bulk GaP (F-43m) in which Mg substitutes for 6.25% of the Ga (N_Mg = 1.5×10²¹ cm⁻³), regularly spaced neutral dopants, constrained to the pristine r2SCAN cell, no SO coupling
functional: HSE06 on r2SCAN geometries
remark: not checked against measurements
energy of the conduction valley at L relative to the band edge (undoped host): 0.238 eV
change on doping in the energy of the conduction valley at L relative to the band edge: -0.010 eV
energy of the conduction valley at Γ relative to the band edge (undoped host): 0.505 eV
change on doping in the energy of the conduction valley at Γ relative to the band edge: 0.043 eV

bulk GaP (F-43m) in which O substitutes for 6.25% of the P (N_O = 1.5×10²¹ cm⁻³), regularly spaced neutral dopants, constrained to the pristine r2SCAN cell, no SO coupling
functional: TASK on r2SCAN geometries
remark: not checked against measurements
energy of the conduction valley at L relative to the band edge (undoped host): 0.239 eV
energy of the conduction valley at Γ relative to the band edge (undoped host): 0.808 eV